## Mn₅Co₂Al (space group Pmn2₁, No. 31)
r²SCAN results
maximum local magnetic moment: 3.52 μB
saturation magnetization: 0.00 T
abs((N_↑ − N_↓)/(N_↑ + N_↓)) at EF: 0.00 %